Relaxed structures from a DFT study of Ag on Si's site at the 90° Shockley partial in Si (Fd-3m)

They can include metastable forms and reference structures, such as a clean host or a free molecule. Learned potentials proposed many of the starting structures, and made any amorphous part.

The defect in the dipole's cell (AgSi575, charge +1), relaxed in r2SCAN:
576
Lattice="18.8602 -18.9094 0.0129 21.0645 18.9094 -0.0214 0 0 15.3992" pbc="T T T"
Si 19.64 -16.149 0.029
Si 21.829 -15.348 0.025
Si 15.065 -12.999 0.024
Si 21.737 -12.991 0.016
Si 17.289 -12.205 0.022
Si 23.922 -12.163 0.01
Si 10.55 -9.868 0.022
Si 17.259 -9.838 0.015
Si 23.894 -9.822 0.003
Si 19.485 -9.053 0.01
Si 19.517 -6.692 0.008
Si 8.259 -5.886 0.014
Si 15.069 -5.896 0.005
Si 21.746 -5.902 0.001
Si 34.783 -3.61 0.006
Si 8.184 -3.512 0.003
Si 15.168 -3.529 0.002
Si 21.855 -3.543 0.001
Si 30.538 -2.867 0.003
Si 3.678 -2.759 0.027
Si 17.442 -2.755 0
Si 17.744 -0.406 0.009
Si 36.651 -0.421 0.024
Si 1.083 0.398 0.045
Si 34.393 0.358 0.013
Si 20.263 2.747 0.002
Si 33.999 2.712 0.036
Si 7.34 2.79 0.003
Si 13.745 2.896 0.013
Si 22.514 3.541 0.002
Si 36.218 3.545 0.018
Si 15.953 3.608 0.003
Si 29.372 5.811 0.028
Si 16.015 5.944 0.004
Si 22.619 5.899 0.002
Si 31.612 6.638 0.011
Si 18.225 6.712 0
Si 24.864 6.673 0.007
Si 24.894 9.04 0.005
Si 18.246 9.058 0.004
Si 13.842 9.834 0.017
Si 20.455 9.849 -0.001
Si 27.129 9.822 0.018
Si 13.815 12.174 0.042
Si 20.42 12.204 0.001
Si 27.104 12.2 0.006
Si 16.007 12.959 0
Si 22.63 12.993 0
Si 22.534 15.351 0.003
Si 18.09 16.134 0.009
Si 3.348 -0.4 0.09
Si 7.63 0.427 0.076
Si 29.343 3.401 0.056
Si 13.349 0.614 0.26
Ag 31.239 -0.533 0.611
Si 11.136 0.617 1.254
Si 11.719 -3.425 1.807
Si 23.34 0.385 1.85
Si 10.578 2.869 1.758
Si 18.423 -12.986 1.944
Si 25.025 -12.957 1.921
Si 20.631 -12.196 1.939
Si 13.896 -9.855 1.936
Si 20.597 -9.84 1.932
Si 27.187 -9.813 1.899
Si 16.135 -9.058 1.942
Si 29.405 -9.085 1.916
Si 9.431 -9.044 1.948
Si 22.806 -9.042 1.93
Si 29.395 -6.758 1.916
Si 16.167 -6.682 1.941
Si 22.835 -6.691 1.925
Si 9.435 -6.639 1.934
Si 18.414 -5.905 1.934
Si 25.053 -5.911 1.914
Si 11.686 -5.825 1.872
Si 25.148 -3.559 1.911
Si 18.519 -3.541 1.935
Si 20.771 -2.751 1.921
Si 27.375 -2.804 1.935
Si 14.056 -2.7 1.906
Si 27.772 -0.469 1.858
Si 33.377 -0.548 1.949
Si 21.06 -0.401 1.905
Si 37.704 0.41 1.936
Si 23.628 2.735 1.913
Si 4.076 2.761 1.939
Si 16.967 2.757 1.931
Si 19.194 3.547 1.927
Si 25.923 3.481 1.912
Si 6.228 3.609 1.907
Si 12.712 3.732 1.917
Si 32.732 5.819 1.94
Si 19.297 5.902 1.925
Si 25.992 5.859 1.92
Si 12.734 6.04 1.924
Si 14.947 6.745 1.928
Si 21.522 6.696 1.925
Si 8.343 6.771 1.858
Si 28.27 9.022 1.94
Si 14.949 9.075 1.935
Si 21.555 9.056 1.926
Si 23.78 9.843 1.927
Si 17.15 9.851 1.926
Si 17.113 12.195 1.928
Si 23.755 12.208 1.928
Si 19.307 12.989 1.927
Si 25.979 13.005 1.93
Si 19.208 15.339 1.927
Si 21.394 16.143 1.924
Si 21.078 18.502 1.935
Si 16.322 -16.14 1.957
Si 18.525 -15.342 1.954
Si 13.906 -12.245 1.95
Si 31.567 -5.935 1.971
Si 31.527 -3.563 2.024
Si 4.833 -3.537 1.954
Si 33.738 -2.851 1.968
Si 7.056 -2.707 1.96
Si 14.53 -0.372 2.006
Si 4.479 0.414 2.009
Si 16.748 0.403 1.955
Si 30.444 2.643 2.036
Si 32.761 3.411 1.961
Si 28.254 6.618 1.961
Si 6.791 -0.341 2.111
Si 29.968 0.328 2.507
Si 11.233 -0.341 3.462
Si 26.594 0.348 3.737
Si 9.468 3.684 3.694
Si 26.089 -9.069 3.833
Si 26.092 -6.741 3.841
Si 12.792 -6.629 3.828
Si 28.308 -6.039 3.846
Si 21.748 -5.902 3.848
Si 21.853 -3.547 3.84
Si 24.083 -2.76 3.831
Si 10.658 -2.649 3.755
Si 24.347 -0.412 3.792
Si 36.64 -0.409 3.846
Si 34.372 0.397 3.831
Si 20.274 2.748 3.847
Si 13.685 2.784 3.823
Si 22.526 3.538 3.836
Si 15.992 5.909 3.85
Si 22.63 5.902 3.843
Si 9.45 6.009 3.76
Si 18.207 6.69 3.847
Si 24.877 6.679 3.84
Si 11.642 6.776 3.844
Si 18.236 9.04 3.846
Si 11.635 9.098 3.847
Si 24.911 9.056 3.845
Si 27.147 12.249 3.849
Si 22.62 12.984 3.85
Si 22.518 15.341 3.848
Si 19.647 -16.145 3.879
Si 21.833 -15.342 3.875
Si 15.077 -12.993 3.872
Si 21.734 -12.991 3.864
Si 17.298 -12.203 3.869
Si 23.926 -12.194 3.856
Si 10.548 -9.866 3.871
Si 23.889 -9.851 3.851
Si 17.267 -9.84 3.862
Si 19.491 -9.055 3.857
Si 12.777 -9.028 3.853
Si 19.523 -6.696 3.853
Si 15.054 -5.868 3.864
Si 8.322 -5.805 3.867
Si 28.33 -3.733 3.855
Si 34.813 -3.615 3.898
Si 15.127 -3.491 3.867
Si 8.309 -3.39 3.857
Si 3.654 -2.768 3.87
Si 17.421 -2.741 3.86
Si 3.332 -0.407 3.877
Si 17.725 -0.392 3.913
Si 1.098 0.405 3.86
Si 13.431 0.426 3.898
Si 19.999 0.397 3.859
Si 27.006 2.686 3.866
Si 34.012 2.744 3.872
Si 7.295 2.893 3.858
Si 15.901 3.556 3.851
Si 36.233 3.555 3.859
Si 29.366 5.816 3.914
Si 31.612 6.641 3.869
Si 13.843 9.847 3.851
Si 20.445 9.837 3.85
Si 27.15 9.855 3.855
Si 13.823 12.183 3.869
Si 20.413 12.193 3.85
Si 16.018 12.957 3.863
Si 18.108 16.145 3.852
Si 30.453 -2.842 4.015
Si 29.34 3.405 3.981
Si 7.702 0.602 4.126
Si 29.907 -0.619 4.669
Si 9.906 0.607 5.125
Si 27.675 -0.619 5.555
Si 10.445 2.851 5.626
Si 11.708 -3.433 5.74
Si 23.322 0.4 5.737
Si 12.659 3.584 5.749
Si 8.356 6.746 5.71
Si 16.312 -16.147 5.81
Si 18.518 -15.351 5.806
Si 18.417 -12.993 5.798
Si 25.022 -12.945 5.795
Si 13.946 -12.198 5.796
Si 20.625 -12.206 5.792
Si 20.587 -9.851 5.786
Si 13.917 -9.824 5.777
Si 27.193 -9.83 5.753
Si 22.795 -9.06 5.776
Si 29.399 -9.067 5.785
Si 9.428 -9.046 5.796
Si 16.152 -9.043 5.785
Si 16.18 -6.677 5.778
Si 22.813 -6.715 5.775
Si 29.398 -6.746 5.79
Si 9.432 -6.645 5.791
Si 31.601 -5.997 5.823
Si 18.425 -5.903 5.777
Si 25.023 -5.947 5.766
Si 11.68 -5.83 5.766
Si 4.817 -3.554 5.786
Si 25.081 -3.613 5.767
Si 18.532 -3.544 5.772
Si 27.289 -2.904 5.758
Si 33.713 -2.794 5.802
Si 7.026 -2.71 5.775
Si 14.017 -2.694 5.816
Si 20.783 -2.75 5.766
Si 21.077 -0.401 5.768
Si 33.452 -0.43 5.788
Si 4.315 0.406 5.83
Si 16.591 0.409 5.838
Si 37.737 0.406 5.763
Si 23.605 2.75 5.768
Si 4.078 2.771 5.788
Si 16.954 2.752 5.777
Si 19.19 3.54 5.769
Si 25.88 3.52 5.767
Si 32.866 3.526 5.818
Si 6.236 3.628 5.802
Si 12.703 5.93 5.753
Si 19.295 5.898 5.77
Si 25.975 5.887 5.773
Si 32.788 5.895 5.793
Si 14.911 6.706 5.768
Si 21.523 6.687 5.768
Si 28.229 6.659 5.807
Si 21.555 9.047 5.771
Si 28.259 9.046 5.787
Si 14.931 9.05 5.775
Si 17.143 9.816 5.772
Si 23.781 9.831 5.772
Si 17.12 12.156 5.774
Si 23.75 12.196 5.771
Si 19.306 12.984 5.774
Si 25.972 12.99 5.773
Si 19.217 15.34 5.777
Si 21.406 16.144 5.777
Si 21.127 18.509 5.774
Si 31.584 -3.675 5.87
Si 6.525 -0.375 5.887
Si 14.267 -0.333 5.943
Si 30.647 2.686 5.905
Si 31.28 0.391 6.227
Si 9.811 -0.374 7.312
Si 26.728 0.34 7.529
Si 10.406 -2.682 7.599
Si 24.424 -0.41 7.628
Si 9.463 3.672 7.586
Si 9.44 5.995 7.636
Si 19.646 -16.149 7.732
Si 21.832 -15.348 7.726
Si 15.074 -12.993 7.726
Si 21.739 -12.991 7.717
Si 17.295 -12.2 7.724
Si 23.923 -12.163 7.711
Si 10.548 -9.861 7.725
Si 17.261 -9.835 7.716
Si 23.896 -9.822 7.704
Si 19.486 -9.051 7.71
Si 12.784 -9.049 7.704
Si 26.104 -9.042 7.678
Si 12.813 -6.664 7.678
Si 19.515 -6.691 7.707
Si 26.123 -6.703 7.689
Si 8.257 -5.884 7.715
Si 15.069 -5.894 7.705
Si 21.742 -5.903 7.7
Si 28.336 -5.938 7.707
Si 28.383 -3.594 7.713
Si 34.816 -3.639 7.696
Si 8.182 -3.511 7.703
Si 15.167 -3.527 7.701
Si 21.844 -3.544 7.698
Si 3.68 -2.761 7.727
Si 17.441 -2.753 7.697
Si 24.076 -2.755 7.686
Si 17.745 -0.404 7.702
Si 36.736 -0.413 7.701
Si 19.987 0.399 7.678
Si 34.528 0.371 7.678
Si 20.261 2.749 7.697
Si 27.017 2.695 7.662
Si 34.023 2.708 7.741
Si 7.338 2.788 7.703
Si 13.745 2.895 7.711
Si 29.326 3.439 7.746
Si 22.511 3.541 7.694
Si 15.953 3.61 7.698
Si 36.231 3.553 7.724
Si 29.36 5.834 7.723
Si 16.013 5.947 7.696
Si 22.617 5.9 7.698
Si 31.607 6.648 7.712
Si 11.645 6.735 7.675
Si 18.227 6.709 7.698
Si 24.862 6.674 7.701
Si 24.892 9.042 7.702
Si 11.643 9.057 7.678
Si 18.248 9.054 7.7
Si 13.849 9.819 7.708
Si 20.456 9.845 7.697
Si 27.127 9.823 7.715
Si 13.831 12.149 7.732
Si 20.423 12.201 7.699
Si 27.102 12.201 7.705
Si 16.023 12.936 7.69
Si 22.632 12.99 7.699
Si 22.537 15.349 7.702
Si 18.11 16.132 7.701
Si 30.596 -2.854 7.823
Si 3.356 -0.401 7.796
Si 1.097 0.399 7.757
Si 7.625 0.425 7.777
Si 13.352 0.613 7.959
Si 31.157 -0.623 8.368
Si 11.137 0.615 8.953
Si 33.337 -0.617 9.422
Si 11.719 -3.424 9.507
Si 27.574 -0.434 9.548
Si 10.579 2.866 9.458
Si 18.422 -12.989 9.646
Si 25.022 -12.963 9.622
Si 13.895 -12.255 9.648
Si 20.629 -12.199 9.64
Si 13.891 -9.862 9.635
Si 20.593 -9.844 9.632
Si 27.183 -9.827 9.598
Si 16.13 -9.062 9.642
Si 29.401 -9.107 9.613
Si 9.429 -9.042 9.65
Si 22.801 -9.045 9.629
Si 29.396 -6.79 9.613
Si 16.163 -6.686 9.641
Si 22.826 -6.696 9.623
Si 9.434 -6.637 9.635
Si 18.409 -5.907 9.634
Si 25.04 -5.915 9.611
Si 11.686 -5.824 9.573
Si 25.126 -3.564 9.61
Si 18.512 -3.543 9.634
Si 33.751 -2.908 9.635
Si 20.761 -2.751 9.619
Si 27.34 -2.793 9.629
Si 14.058 -2.699 9.607
Si 21.036 -0.4 9.606
Si 23.301 0.393 9.554
Si 37.715 0.403 9.648
Si 23.613 2.74 9.611
Si 4.075 2.758 9.642
Si 16.968 2.761 9.63
Si 32.729 3.383 9.646
Si 19.197 3.546 9.628
Si 25.904 3.493 9.607
Si 6.226 3.604 9.608
Si 12.713 3.728 9.617
Si 32.719 5.799 9.632
Si 19.297 5.902 9.626
Si 25.984 5.868 9.619
Si 12.736 6.035 9.623
Si 14.95 6.736 9.626
Si 21.523 6.694 9.625
Si 8.34 6.761 9.557
Si 28.265 9.027 9.642
Si 14.956 9.063 9.631
Si 21.554 9.054 9.627
Si 17.155 9.843 9.626
Si 23.78 9.841 9.628
Si 17.121 12.184 9.626
Si 23.754 12.206 9.629
Si 19.312 12.984 9.626
Si 25.978 13.003 9.632
Si 19.214 15.334 9.625
Si 21.398 16.14 9.626
Si 21.084 18.498 9.648
Si 16.327 -16.147 9.66
Si 18.527 -15.345 9.656
Si 31.592 -6.035 9.69
Si 31.582 -3.717 9.734
Si 4.831 -3.539 9.658
Si 7.055 -2.708 9.662
Si 14.535 -0.371 9.706
Si 4.475 0.411 9.719
Si 16.755 0.404 9.654
Si 30.375 2.65 9.726
Si 28.246 6.627 9.661
Si 6.789 -0.342 9.816
Si 29.764 0.348 9.929
Si 11.236 -0.341 11.162
Si 34.256 0.332 11.428
Si 26.496 0.37 11.449
Si 9.469 3.68 11.393
Si 23.883 -9.858 11.55
Si 26.082 -9.079 11.528
Si 26.079 -6.754 11.534
Si 12.791 -6.633 11.528
Si 28.293 -6.059 11.527
Si 21.738 -5.907 11.547
Si 28.312 -3.756 11.527
Si 21.837 -3.552 11.539
Si 24.06 -2.76 11.527
Si 10.659 -2.648 11.455
Si 24.283 -0.407 11.508
Si 36.565 -0.424 11.514
Si 33.983 2.696 11.545
Si 13.687 2.784 11.524
Si 22.525 3.538 11.543
Si 22.629 5.902 11.547
Si 9.449 6.004 11.459
Si 24.876 6.678 11.546
Si 11.642 6.767 11.544
Si 11.637 9.086 11.545
Si 24.91 9.055 11.549
Si 18.109 16.141 11.548
Si 19.643 -16.149 11.583
Si 21.83 -15.346 11.577
Si 15.061 -13.015 11.567
Si 21.73 -12.996 11.565
Si 17.285 -12.216 11.568
Si 23.922 -12.2 11.556
Si 10.545 -9.875 11.57
Si 17.258 -9.851 11.561
Si 19.483 -9.062 11.557
Si 12.773 -9.034 11.552
Si 19.515 -6.703 11.552
Si 15.052 -5.87 11.564
Si 8.321 -5.806 11.569
Si 34.822 -3.623 11.58
Si 15.127 -3.492 11.568
Si 8.31 -3.39 11.559
Si 30.452 -2.911 11.64
Si 3.651 -2.769 11.575
Si 17.42 -2.741 11.563
Si 3.323 -0.409 11.589
Si 17.727 -0.391 11.619
Si 1.084 0.399 11.578
Si 13.435 0.426 11.598
Si 20.001 0.396 11.572
Si 20.274 2.748 11.551
Si 26.974 2.696 11.565
Si 7.295 2.89 11.558
Si 36.207 3.529 11.55
Si 15.904 3.556 11.553
Si 29.353 5.815 11.617
Si 15.993 5.909 11.554
Si 31.603 6.627 11.563
Si 18.208 6.69 11.551
Si 18.235 9.041 11.552
Si 13.856 9.806 11.564
Si 20.444 9.837 11.553
Si 27.15 9.854 11.56
Si 13.845 12.127 11.581
Si 20.41 12.193 11.555
Si 27.146 12.247 11.552
Si 16.022 12.947 11.56
Si 22.618 12.982 11.553
Si 22.514 15.34 11.554
Si 29.305 3.413 11.673
Si 7.705 0.6 11.828
Si 29.856 -0.666 12.062
Si 9.91 0.607 12.825
Si 27.692 -0.622 13.175
Si 10.447 2.851 13.327
Si 27.189 -9.833 13.449
Si 11.709 -3.434 13.44
Si 27.272 -2.901 13.418
Si 8.355 6.744 13.408
Si 16.291 -16.157 13.503
Si 18.502 -15.36 13.504
Si 18.408 -13.001 13.496
Si 25.021 -12.947 13.494
Si 13.927 -12.224 13.491
Si 20.618 -12.211 13.491
Si 20.582 -9.856 13.485
Si 13.906 -9.842 13.475
Si 9.429 -9.051 13.495
Si 16.144 -9.055 13.484
Si 22.79 -9.064 13.474
Si 29.396 -9.076 13.478
Si 29.389 -6.752 13.474
Si 16.176 -6.685 13.478
Si 22.807 -6.718 13.472
Si 9.433 -6.649 13.49
Si 31.597 -6.029 13.51
Si 18.421 -5.908 13.478
Si 25.016 -5.949 13.457
Si 11.679 -5.833 13.466
Si 31.572 -3.701 13.515
Si 4.817 -3.555 13.487
Si 25.068 -3.613 13.453
Si 18.53 -3.547 13.475
Si 20.782 -2.752 13.472
Si 33.7 -2.811 13.477
Si 7.026 -2.71 13.475
Si 14.017 -2.695 13.517
Si 33.381 -0.459 13.453
Si 21.078 -0.403 13.489
Si 4.319 0.406 13.532
Si 16.591 0.409 13.542
Si 23.324 0.397 13.474
Si 37.649 0.387 13.459
Si 23.605 2.748 13.478
Si 4.079 2.771 13.489
Si 16.956 2.752 13.48
Si 19.191 3.54 13.473
Si 25.88 3.517 13.481
Si 32.833 3.468 13.498
Si 6.236 3.627 13.502
Si 12.66 3.585 13.451
Si 12.703 5.931 13.457
Si 19.295 5.899 13.474
Si 25.975 5.884 13.482
Si 32.766 5.856 13.485
Si 14.914 6.699 13.479
Si 21.523 6.687 13.472
Si 28.232 6.651 13.516
Si 14.934 9.041 13.492
Si 21.555 9.047 13.475
Si 28.26 9.04 13.492
Si 17.14 9.823 13.479
Si 23.781 9.83 13.475
Si 17.112 12.167 13.482
Si 23.75 12.196 13.474
Si 19.3 12.988 13.479
Si 25.971 12.99 13.475
Si 19.206 15.345 13.481
Si 21.395 16.145 13.482
Si 21.073 18.505 13.479
Si 6.527 -0.375 13.588
Si 14.268 -0.333 13.645
Si 30.595 2.623 13.582
Si 31.154 0.27 13.669
Si 9.814 -0.374 15.011
Si 26.847 0.311 15.236
Si 10.407 -2.682 15.298
Si 24.496 -0.418 15.337
Si 9.465 3.676 15.286
Si 9.44 6 15.337
Si 12.784 -9.054 15.402
Si 26.103 -9.044 15.375
Si 12.813 -6.667 15.376
Si 26.114 -6.704 15.382
Si 28.33 -5.954 15.393
Si 28.349 -3.603 15.376
Si 24.092 -2.754 15.387
Si 19.985 0.397 15.39
Si 27.036 2.676 15.367
Si 11.644 6.742 15.376
Si 11.639 9.067 15.38
